Relaxed structures from a DFT study of interstitial H near the interface of HfO2 on GaN(0001)

They can include metastable forms and reference structures, such as a clean host or a free molecule. Learned potentials proposed many of the starting structures, and made any amorphous part.

A periodic cell (Ga75H5Hf36N75O73, net moment 1 μB), relaxed in HSE06:
264
Lattice="11.4785 0 0 -0.4415 11.47 0 0.3635 -0.1144 23.3649" pbc="T T T"
N 6.726 0.435 0.072
N 8.945 2.625 0.102
N 5.763 3.42 0.092
N 4.885 6.41 0.14
N 10.258 7.883 0.081
N 0.999 10.275 0.095
N 0.595 1.64 0.173
N 2.569 4 0.164
N 10.97 4.738 0.177
N 1.848 7.049 0.169
N 7.006 8.645 0.194
N 4.167 9.361 0.204
N 3.667 1.006 0.343
N 8.01 5.651 0.264
N 9.341 10.951 0.308
Ga 4.364 4.601 0.745
Ga 0.559 8.447 0.691
Ga 8.829 9.094 0.701
Ga 2.804 10.618 0.748
Ga 8.489 0.865 0.782
Ga 5.395 1.654 0.849
Ga 10.729 2.936 0.83
Ga 7.538 3.809 0.785
Ga 1.256 5.289 0.819
Ga 9.833 6.127 0.827
Ga 5.844 10.086 0.827
Ga 2.262 2.226 0.924
Ga 6.637 6.876 0.947
Ga 3.556 7.637 0.906
Ga -0.322 11.424 0.961
N 8.478 0.782 2.744
N 4.45 4.601 2.735
N 0.521 8.417 2.699
N 8.893 9.156 2.707
N 2.741 10.689 2.744
N 5.389 1.562 2.785
N 2.281 2.277 2.848
N 10.687 3.022 2.796
N 7.58 3.838 2.753
N 1.362 5.343 2.779
N 9.783 6.125 2.78
N 6.674 6.878 2.847
N 3.587 7.647 2.828
N 5.836 9.994 2.783
N -0.362 11.44 2.86
Ga 6.721 0.291 3.412
Ga 3.623 0.996 3.4
Ga 8.909 2.557 3.4
Ga 5.803 3.357 3.388
Ga 2.702 4.085 3.409
Ga 11.09 4.825 3.412
Ga 8.028 5.611 3.426
Ga 4.898 6.36 3.431
Ga 1.804 7.131 3.399
Ga 10.235 7.918 3.374
Ga 7.143 8.689 3.401
Ga 4.069 9.443 3.399
Ga 0.992 10.162 3.41
Ga 9.324 10.931 3.392
Ga 0.513 1.766 3.461
N 3.617 1.007 5.348
N 5.819 3.333 5.341
N 10.233 7.907 5.346
N 9.344 10.943 5.347
N 6.718 0.257 5.357
N 0.512 1.778 5.398
N 8.915 2.55 5.361
N 2.718 4.086 5.365
N 11.105 4.84 5.375
N 8.026 5.615 5.374
N 4.926 6.378 5.372
N 1.83 7.135 5.362
N 7.148 8.669 5.36
N 4.065 9.427 5.358
N 0.97 10.178 5.367
Ga 5.386 1.533 5.947
Ga 11.552 -0.018 5.986
Ga 8.484 0.758 5.986
Ga 2.291 2.288 5.971
Ga 10.675 3.062 6.019
Ga 7.591 3.827 5.983
Ga 4.489 4.598 5.984
Ga 1.391 5.357 6.005
Ga 9.793 6.129 6.002
Ga 6.693 6.891 6
Ga 3.598 7.649 5.995
Ga 0.512 8.401 6.01
Ga 8.909 9.17 6.008
Ga 5.826 9.939 5.997
Ga 2.739 10.693 5.986
N 11.554 -0.002 7.94
N 8.498 0.746 7.934
N 5.396 1.52 7.88
N 2.296 2.287 7.915
N 7.608 3.82 7.933
N 4.505 4.6 7.924
N 2.737 10.692 7.933
N 10.694 3.067 7.989
N 1.401 5.359 7.972
N 9.791 6.125 7.963
N 6.691 6.889 7.958
N 3.604 7.645 7.956
N 0.513 8.398 7.97
N 8.914 9.173 7.968
N 5.827 9.928 7.956
Ga 6.718 0.259 8.533
Ga 3.637 1.018 8.515
Ga 5.823 3.299 8.501
Ga 2.746 4.068 8.529
Ga 0.961 10.198 8.549
Ga 0.55 1.767 8.576
Ga 8.918 2.524 8.557
Ga 11.112 4.87 8.616
Ga 8.019 5.618 8.578
Ga 4.926 6.379 8.607
Ga 1.854 7.143 8.616
Ga 10.221 7.901 8.632
Ga 7.155 8.661 8.622
Ga 4.058 9.421 8.59
Ga 9.368 10.946 8.622
N 3.658 1.025 10.437
N 5.835 3.279 10.416
N 6.735 0.268 10.464
N 8.928 2.502 10.526
N 2.78 4.051 10.464
N 7.997 5.608 10.526
N 0.959 10.209 10.482
N 0.58 1.774 10.556
N 11.122 4.878 10.619
N 4.902 6.369 10.574
N 1.856 7.142 10.601
N 10.222 7.898 10.588
N 7.154 8.661 10.588
N 4.055 9.433 10.562
N 9.389 10.95 10.589
Ga 10.701 3.054 11.044
Ga 7.571 3.797 10.998
Ga 5.411 1.527 11.125
Ga 2.385 2.284 11.1
Ga 4.548 4.536 11.098
Ga 1.484 5.3 11.102
Ga 0.508 8.456 11.104
Ga 5.835 9.983 11.107
Ga 2.726 10.741 11.063
Ga 11.596 -0.018 11.224
Ga 8.466 0.701 11.155
Ga 6.673 6.885 11.215
Ga 9.723 6.139 11.274
Ga 3.63 7.675 11.291
Ga 8.914 9.17 11.332
O 5.296 1.417 12.924
O 10.633 2.835 12.91
O 7.514 3.592 12.852
O 4.779 4.166 12.912
O 1.959 5.211 12.931
H 8.894 9.257 12.888
O 2.526 11.009 12.854
O 2.476 2.387 12.999
O 9.3 6.27 13.049
O 0.662 8.62 12.978
O 5.88 10.44 12.96
O 0.344 0.047 13.103
O 8.379 0.67 13.097
O 6.432 6.645 13.052
O 3.358 7.665 13.197
H 5.508 9.539 13.183
Hf 0.695 1.877 13.947
Hf 8.874 2.487 13.871
Hf 1.456 6.986 13.903
Hf 3.958 0.799 14.145
Hf 6.441 4.873 14.111
Hf 3.257 4.259 14.267
Hf 1.25 10.157 14.329
Hf 5.111 7.679 14.353
O 4.661 5.756 14.698
O 11.357 5.922 14.699
Hf 6.973 11.163 14.685
O 6.635 9.054 14.917
O 8.737 4.131 15.022
Hf 9.345 6.183 14.99
O 1.912 0.779 15.139
O 3.123 10.384 15.128
O 1.445 3.34 15.187
O 10.454 1.836 15.331
O 3.97 2.502 15.415
O 2.35 5.855 15.408
O 7.795 1.7 15.546
O 1.372 8.242 15.48
O 5.591 0.378 15.55
O 7.309 6.365 15.582
O -0.146 10.162 15.78
O 6.054 4.013 15.889
O 8.557 10.653 15.878
O 9.626 7.915 16.201
O 4.21 8.257 16.202
Hf 0.634 4.87 16.298
Hf 7.723 8.751 16.604
Hf 10.725 0.161 16.681
Hf 6 2.162 16.774
O 9.893 5.208 16.797
Hf 4.201 10.304 16.823
Hf 9.281 3.083 16.887
Hf 2.538 2.137 16.952
Hf 2.896 6.985 17.07
Hf -0.038 8.542 17.142
O 6.232 10.128 17.134
O 2.395 4.252 17.309
O 4.574 5.776 17.381
Hf 6.599 5.412 17.465
O 0.669 6.507 17.485
O 0.846 1.232 17.559
O 11.272 3.603 17.623
O 3.547 0.42 17.676
O 7.514 3.363 17.674
O 6.828 7.466 17.929
O 1.991 8.782 17.904
O 9.78 1.413 18.01
O 4.34 2.697 18.129
O 10.642 10.182 18.157
O 6.132 0.862 18.394
O 8.206 9.49 18.627
Hf 10.32 5.579 18.799
O 8.354 5.761 18.78
O 4.405 9.819 18.841
Hf 3.726 4.583 18.854
O 2.969 6.581 19.139
O 10.439 7.606 19.081
Hf 11.506 2.293 19.215
Hf 6.4 10.486 19.159
O 5.788 4.726 19.263
O 1.981 3.004 19.44
Hf 4.338 0.965 19.644
O 10.038 3.728 19.663
Hf 7.907 7.542 19.721
Hf 2.838 8.867 19.723
Hf 9.662 10.429 19.914
O 11.422 0.534 20.265
O 8.375 0.101 20.395
O 6.456 8.867 20.435
O 2.397 10.689 20.352
O 5.523 2.396 20.736
O 5.743 -0.049 20.758
O 1.375 7.889 20.883
O 3.844 4.641 20.994
O 9.97 5.912 21.032
O 9.058 8.709 20.973
O 1.243 5.151 21.057
O 4.016 7.9 21.107
O 2.893 1.474 21.238
Hf 6.113 4.321 21.173
O 6.849 6.401 21.171
O 11.183 9.828 21.194
O 11.557 2.796 21.326
O 7.904 3.351 21.274
Hf 10.856 7.781 21.275
Hf 7.112 1.272 21.465
Hf 2.018 3.325 21.535
Hf 2.657 6.399 21.474
Hf 1.447 -0.087 21.574
Hf 9.948 3.939 21.689
Hf 5.775 7.993 22.067
H 8.253 5.777 22.641
H 3.967 1.008 22.695
H 9.794 10.845 22.662

A periodic cell (Ga75H5Hf36N75O73, charge -1), relaxed in HSE06:
264
Lattice="11.4785 0 0 -0.4415 11.47 0 0.3635 -0.1144 23.3649" pbc="T T T"
N 6.72 0.42 0.08
N 8.954 2.603 0.096
N 5.776 3.383 0.091
N 2.569 3.975 0.114
N 4.89 6.386 0.127
N 1.834 7.024 0.14
N 10.247 7.871 0.104
N 0.994 10.252 0.114
N 0.571 1.591 0.199
N 10.978 4.722 0.16
N 6.994 8.634 0.211
N 4.163 9.346 0.216
N 8.007 5.637 0.278
N 9.33 10.925 0.327
N 3.669 0.979 0.371
Ga 4.371 4.572 0.722
Ga 0.553 8.427 0.702
Ga 8.814 9.077 0.722
Ga 8.484 0.846 0.784
Ga 10.736 2.912 0.828
Ga 7.547 3.788 0.781
Ga 1.262 5.259 0.799
Ga 9.834 6.106 0.828
Ga 5.836 10.075 0.841
Ga 2.797 10.597 0.766
Ga 5.394 1.629 0.868
Ga 2.247 2.203 0.9
Ga 6.627 6.86 0.946
Ga 3.555 7.61 0.886
Ga -0.336 11.387 0.986
N 4.444 4.578 2.722
N 0.514 8.394 2.705
N 8.882 9.137 2.724
N 8.469 0.764 2.751
N 5.382 1.543 2.801
N 2.27 2.261 2.835
N 10.679 3.006 2.797
N 7.576 3.817 2.756
N 1.358 5.32 2.762
N 9.778 6.104 2.783
N 6.665 6.858 2.85
N 3.578 7.623 2.815
N 5.826 9.978 2.796
N 2.73 10.669 2.76
N -0.375 11.415 2.883
Ga 6.713 0.275 3.427
Ga 3.612 0.982 3.405
Ga 8.902 2.537 3.41
Ga 5.797 3.338 3.393
Ga 2.697 4.063 3.404
Ga 11.087 4.805 3.414
Ga 8.02 5.591 3.429
Ga 4.888 6.338 3.428
Ga 1.798 7.107 3.398
Ga 10.225 7.898 3.382
Ga 7.131 8.668 3.411
Ga 4.058 9.42 3.403
Ga 0.982 10.14 3.424
Ga 9.309 10.914 3.411
Ga 0.506 1.748 3.463
N 5.808 3.313 5.347
N 6.704 0.242 5.367
N 3.605 0.995 5.354
N 0.5 1.764 5.401
N 8.901 2.53 5.372
N 2.707 4.071 5.361
N 11.096 4.822 5.377
N 8.015 5.597 5.378
N 4.913 6.358 5.372
N 1.818 7.117 5.36
N 10.221 7.891 5.353
N 7.134 8.652 5.366
N 4.049 9.409 5.36
N 0.954 10.162 5.375
N 9.325 10.931 5.364
Ga 8.462 0.741 6.016
Ga 5.376 1.515 5.97
Ga 2.278 2.274 5.979
Ga 10.661 3.046 6.031
Ga 7.578 3.81 5.996
Ga 4.478 4.577 5.989
Ga 1.381 5.341 6.012
Ga 9.783 6.11 6.01
Ga 6.681 6.875 6.011
Ga 3.586 7.633 6.003
Ga 0.5 8.384 6.019
Ga 8.893 9.153 6.022
Ga 5.811 9.924 6.003
Ga 2.723 10.68 5.992
Ga 11.095 11.439 5.995
N 11.534 -0.011 7.946
N 5.386 1.497 7.907
N 2.277 2.28 7.92
N 7.59 3.806 7.944
N 4.491 4.574 7.926
N 5.805 9.915 7.947
N 2.712 10.689 7.931
N 8.464 0.729 7.966
N 10.671 3.053 8
N 1.388 5.348 7.976
N 9.781 6.109 7.968
N 6.68 6.879 7.966
N 3.589 7.634 7.958
N 0.498 8.387 7.974
N 8.896 9.161 7.974
Ga 3.617 1.011 8.53
Ga 5.81 3.28 8.528
Ga 2.731 4.057 8.543
Ga 6.688 0.214 8.598
Ga 0.532 1.757 8.591
Ga 8.892 2.509 8.584
Ga 11.101 4.854 8.632
Ga 8.007 5.604 8.59
Ga 4.91 6.358 8.604
Ga 1.839 7.136 8.631
Ga 10.204 7.89 8.638
Ga 7.128 8.665 8.643
Ga 4.04 9.422 8.596
Ga 0.941 10.189 8.562
Ga 9.351 10.934 8.638
N 3.632 1.034 10.45
N 5.824 3.255 10.447
N 6.69 0.193 10.539
N 2.762 4.047 10.477
N 7.993 5.593 10.533
N 4.001 9.467 10.527
N 0.924 10.21 10.495
N 0.561 1.772 10.561
N 8.893 2.484 10.551
N 11.118 4.861 10.63
N 4.887 6.33 10.553
N 1.837 7.142 10.61
N 10.205 7.889 10.585
N 7.133 8.679 10.587
N 9.374 10.946 10.598
Ga 7.553 3.793 11.046
Ga 5.393 1.495 11.149
Ga 2.36 2.285 11.123
Ga 10.673 3.038 11.066
Ga 4.532 4.52 11.107
Ga 1.479 5.306 11.124
Ga 0.484 8.454 11.126
Ga 2.692 10.747 11.066
Ga 11.571 -0.011 11.248
Ga 8.428 0.666 11.171
Ga 6.659 6.897 11.179
Ga 9.721 6.13 11.278
Ga 3.641 7.704 11.284
Ga 8.889 9.16 11.327
Ga 5.75 9.909 11.32
H 5.218 8.172 12.131
O 5.314 1.377 12.95
O 10.592 2.795 12.916
O 7.51 3.654 12.912
O 4.777 4.208 12.938
H 8.876 9.248 12.881
O 2.495 11.046 12.854
O 2.473 2.421 13.016
O 2.006 5.262 12.952
O 6.618 6.75 13.046
O 0.572 8.632 13.006
O 0.33 0.091 13.118
O 8.312 0.611 13.098
O 9.401 6.246 13.065
O 3.239 7.871 13.184
O 5.668 10.145 13.195
Hf 8.817 2.452 13.892
Hf 1.479 7.045 13.904
Hf 0.685 1.938 13.988
Hf 5.203 7.989 14.003
Hf 6.416 5.021 14.111
Hf 3.918 0.837 14.16
Hf 3.296 4.339 14.307
Hf 1.226 10.203 14.317
O 4.703 6.038 14.555
Hf 6.866 11.078 14.633
O 11.429 5.947 14.761
O 6.83 8.962 14.929
O 8.945 4.086 15.041
Hf 9.423 6.16 14.999
O 1.87 0.816 15.144
O 1.464 3.412 15.21
O 3.057 10.468 15.167
O 10.451 1.821 15.355
O 3.95 2.538 15.447
O 2.411 5.905 15.441
O 5.553 0.41 15.549
O 7.749 1.711 15.52
O 1.414 8.264 15.503
O 7.438 6.258 15.596
O 5.999 4.078 15.834
O -0.148 10.163 15.787
O 8.558 10.697 15.879
O 4.291 8.404 16.075
O 9.684 7.922 16.222
Hf 0.699 4.943 16.373
Hf 7.823 8.831 16.622
Hf 10.707 0.16 16.672
Hf 6.012 2.215 16.717
Hf 4.193 10.374 16.822
Hf 9.358 3.119 16.886
O 9.936 5.225 16.875
Hf 3.037 7.159 16.949
Hf 2.523 2.197 17.034
O 6.242 10.174 17.096
Hf -0.008 8.574 17.15
O 4.664 5.87 17.306
O 2.426 4.317 17.383
Hf 6.698 5.453 17.425
O 0.842 1.194 17.549
O 7.545 3.429 17.598
O 11.364 3.582 17.613
O 0.641 6.574 17.575
O 3.552 0.505 17.711
O 6.914 7.501 17.903
O 2.048 8.877 17.856
O 9.803 1.421 18.037
O 4.419 2.814 18.115
O 10.64 10.181 18.184
O 6.117 0.909 18.36
O 8.195 9.571 18.66
Hf 3.83 4.75 18.787
O 8.387 5.777 18.847
O 4.427 9.807 18.817
Hf 10.361 5.615 18.858
O 3.078 6.724 19.053
Hf 6.374 10.549 19.141
Hf 11.522 2.244 19.19
O 5.862 4.83 19.246
O 10.325 7.641 19.159
O 2.122 2.695 19.344
Hf 4.327 1.147 19.607
O 10.079 3.716 19.652
Hf 7.932 7.597 19.701
Hf 2.856 8.899 19.695
Hf 9.644 10.463 19.942
O 11.396 0.551 20.317
O 8.357 0.153 20.42
O 6.44 8.911 20.431
O 2.338 10.683 20.354
O 5.71 0.042 20.725
O 5.548 2.492 20.702
O 1.369 5.099 20.765
O 1.338 7.866 20.831
O 3.907 4.701 20.949
O 9.026 8.761 21.028
Hf 6.161 4.397 21.145
O 10.071 5.883 21.092
O 3.996 7.914 21.133
O 6.888 6.456 21.181
O 11.17 9.85 21.233
O 2.96 1.456 21.339
O 11.675 2.836 21.299
O 7.932 3.393 21.281
Hf 10.824 7.825 21.3
Hf 2.139 3.325 21.424
Hf 2.633 6.43 21.429
Hf 7.088 1.314 21.479
Hf 1.447 -0.076 21.603
Hf 9.998 3.914 21.677
Hf 5.786 8.015 22.051
H 3.97 0.97 22.719
H 8.27 5.756 22.653
H 9.797 10.806 22.683

A periodic cell (Ga75H5Hf36N75O73, charge -1), relaxed in HSE06:
264
Lattice="11.4785 0 0 -0.4415 11.47 0 0.3635 -0.1144 23.3649" pbc="T T T"
N 6.697 0.434 0.098
N 8.959 2.618 0.143
N 5.764 3.392 0.116
N 2.567 4.017 0.097
N 10.232 7.878 0.091
N 0.979 10.261 0.111
N 10.972 4.73 0.197
N 4.833 6.428 0.191
N 1.802 7.041 0.227
N 6.962 8.653 0.222
N 4.118 9.36 0.219
N 0.558 1.644 0.253
N 7.985 5.653 0.296
N 9.32 10.944 0.315
N 3.656 1.002 0.406
Ga 4.369 4.595 0.724
Ga 0.516 8.447 0.722
Ga 8.793 9.09 0.686
Ga 8.469 0.859 0.792
Ga 7.532 3.802 0.792
Ga 1.241 5.255 0.845
Ga 9.817 6.117 0.83
Ga 5.809 10.091 0.843
Ga 2.772 10.623 0.786
Ga 5.381 1.65 0.891
Ga 2.236 2.235 0.913
Ga 10.731 2.933 0.884
Ga 6.602 6.881 0.951
Ga 3.526 7.642 0.954
Ga -0.344 11.426 0.965
N 4.426 4.601 2.738
N 0.489 8.417 2.721
N 8.862 9.16 2.709
N 8.451 0.782 2.759
N 5.365 1.566 2.825
N 10.66 3.029 2.841
N 7.557 3.839 2.769
N 1.341 5.335 2.798
N 9.76 6.125 2.791
N 5.798 10 2.802
N 2.707 10.692 2.777
N 2.259 2.291 2.853
N 6.644 6.88 2.86
N 3.553 7.653 2.868
N -0.39 11.435 2.876
Ga 6.696 0.296 3.431
Ga 3.594 1.007 3.416
Ga 8.878 2.557 3.417
Ga 5.779 3.364 3.403
Ga 2.687 4.085 3.428
Ga 11.064 4.829 3.436
Ga 8.001 5.613 3.43
Ga 4.87 6.358 3.442
Ga 1.769 7.129 3.417
Ga 10.198 7.923 3.381
Ga 7.114 8.692 3.401
Ga 4.036 9.45 3.426
Ga 0.957 10.163 3.43
Ga 9.296 10.932 3.402
Ga 0.494 1.765 3.468
N 6.687 0.271 5.375
N 3.587 1.019 5.369
N 0.486 1.781 5.41
N 8.875 2.556 5.378
N 5.787 3.344 5.361
N 2.69 4.094 5.383
N 11.073 4.847 5.396
N 7.994 5.623 5.381
N 4.892 6.382 5.39
N 1.792 7.136 5.378
N 10.201 7.917 5.353
N 7.118 8.679 5.362
N 4.03 9.435 5.378
N 0.937 10.18 5.383
N 9.31 10.955 5.361
Ga 11.521 -0.015 5.996
Ga 8.45 0.768 6.01
Ga 5.358 1.547 5.974
Ga 2.26 2.299 5.991
Ga 10.638 3.062 6.024
Ga 7.556 3.838 6
Ga 4.457 4.602 6.006
Ga 1.36 5.359 6.023
Ga 9.757 6.141 6.008
Ga 6.664 6.903 6.004
Ga 3.56 7.656 6.006
Ga 0.477 8.405 6.026
Ga 8.878 9.18 6.016
Ga 5.797 9.952 5.994
Ga 2.702 10.704 5.997
N 11.526 -0.004 7.945
N 5.368 1.543 7.916
N 2.262 2.306 7.937
N 4.465 4.606 7.949
N 5.794 9.954 7.937
N 2.698 10.707 7.938
N 8.457 0.764 7.96
N 10.642 3.062 7.989
N 7.565 3.845 7.952
N 1.36 5.358 7.987
N 9.752 6.146 7.962
N 6.66 6.913 7.963
N 3.555 7.658 7.968
N 0.48 8.4 7.983
N 8.886 9.189 7.971
Ga 3.6 1.027 8.527
Ga 5.793 3.324 8.55
Ga 6.682 0.262 8.566
Ga 0.507 1.768 8.573
Ga 8.862 2.547 8.588
Ga 2.707 4.084 8.57
Ga 11.054 4.867 8.602
Ga 7.988 5.639 8.59
Ga 4.891 6.394 8.587
Ga 1.803 7.137 8.637
Ga 10.189 7.916 8.65
Ga 7.117 8.703 8.614
Ga 4.035 9.448 8.577
Ga 0.93 10.197 8.575
Ga 9.338 10.962 8.632
N 3.62 1.031 10.446
N 6.696 0.276 10.501
N 0.536 1.768 10.533
N 5.8 3.33 10.481
N 2.733 4.074 10.525
N 7.968 5.654 10.541
N 4.874 6.399 10.541
N 4.042 9.465 10.514
N 0.936 10.196 10.505
N 8.847 2.543 10.56
N 11.023 4.861 10.563
N 1.791 7.107 10.635
N 10.191 7.92 10.602
N 7.112 8.735 10.558
N 9.358 10.979 10.588
Ga 10.654 3.04 11.046
Ga 5.372 1.547 11.119
Ga 2.323 2.271 11.079
Ga 7.53 3.867 11.101
Ga 4.506 4.599 11.131
Ga 1.341 5.264 11.136
Ga 6.653 6.958 11.12
Ga 2.704 10.732 11.088
Ga 11.57 -0.024 11.248
Ga 8.435 0.726 11.167
Ga 3.576 7.703 11.184
Ga 0.472 8.457 11.18
Ga 5.782 10.018 11.213
Ga 9.707 6.159 11.289
Ga 8.874 9.201 11.325
O 5.314 1.42 12.908
O 10.583 2.667 12.857
O 6.365 7.013 12.943
H 8.857 9.285 12.875
O 2.543 11.002 12.876
O 2.427 2.341 12.984
O 7.547 3.897 12.995
O 4.731 4.306 12.994
O 1.263 4.921 12.974
O 3.482 8.112 12.999
O 0.713 8.531 13.039
O 0.338 -0.029 13.096
O 8.346 0.714 13.085
H 3.19 5.905 13.133
O 9.448 6.265 13.088
O 5.761 10.132 13.073
Hf 1.692 6.91 13.822
Hf 8.821 2.609 13.858
Hf 0.593 1.758 14.012
Hf 2.946 4.153 13.967
Hf 3.964 0.83 14.142
Hf 5.233 8.349 14.073
Hf 6.241 5.267 14.152
Hf 1.426 10.034 14.409
Hf 7.077 11.168 14.662
O 4.786 6.476 14.831
O 6.997 9.111 14.897
Hf 9.492 6.131 15.015
O 0.052 6.189 15.012
O 1.886 0.665 15.126
O 9.535 4.023 15.057
O 3.288 10.489 15.165
O 10.513 1.62 15.332
O 1.401 3.246 15.277
O 2.017 8.145 15.342
O 3.954 2.523 15.402
O 2.505 5.622 15.378
O 5.717 0.498 15.474
O 7.912 1.788 15.532
O 7.492 6.272 15.456
O 6.242 4.035 15.716
O 0.01 9.913 15.861
O 8.691 10.72 15.888
O 4.644 8.623 16.103
O 9.642 7.878 16.246
Hf 0.816 4.904 16.41
Hf 3.609 7.018 16.516
Hf 10.902 0.042 16.65
Hf 5.978 2.271 16.678
Hf 7.88 8.85 16.656
Hf 9.299 2.938 16.888
Hf 4.38 10.571 16.881
Hf 2.577 2.2 16.996
O 9.178 5.15 17.113
O 6.406 10.254 17.135
O 4.931 5.652 17.204
Hf 11.36 8.412 17.378
O 0.87 1.26 17.521
O 2.39 4.253 17.498
Hf 7.041 5.346 17.478
O 11.168 3.697 17.598
O 3.497 0.493 17.703
O 7.498 3.2 17.715
O 0.273 6.359 17.705
O 7.087 7.413 17.884
O 1.73 8.864 17.927
O 9.893 1.312 18.029
O 4.444 2.832 18.056
O 10.588 10.132 18.228
O 5.937 0.765 18.252
O 3.23 6.793 18.588
Hf 3.917 4.837 18.746
O 8.186 9.549 18.736
O 4.441 9.7 18.74
Hf 10.214 5.46 18.873
Hf 11.533 2.205 19.177
O 5.933 4.803 19.202
O 10.175 7.583 19.192
Hf 6.365 10.533 19.196
O 8.257 5.68 19.283
O 2.202 2.527 19.37
Hf 2.832 8.74 19.52
Hf 4.263 1.171 19.593
O 10.033 3.568 19.702
Hf 7.908 7.608 19.78
Hf 9.624 10.457 19.979
O 11.41 0.544 20.337
O 2.396 10.555 20.316
O 8.321 0.159 20.433
O 6.397 8.904 20.463
O 5.68 0.05 20.702
O 5.533 2.492 20.668
O 1.573 5.04 20.676
O 1.376 7.713 20.805
O 4.037 4.75 20.928
O 3.991 7.745 21.035
Hf 6.214 4.42 21.074
O 10.21 5.782 21.121
O 9.032 8.757 21.105
O 11.229 9.772 21.134
O 0.257 2.861 21.291
O 7.935 3.325 21.32
O 6.826 6.476 21.298
Hf 10.841 7.764 21.274
O 2.981 1.361 21.382
Hf 2.193 3.271 21.395
Hf 7.043 1.324 21.491
Hf 1.082 11.271 21.531
Hf 2.668 6.373 21.6
Hf 10.013 3.841 21.713
Hf 5.706 8.017 22.079
H 8.241 5.76 22.669
H 9.778 10.863 22.671
H 3.949 0.978 22.751
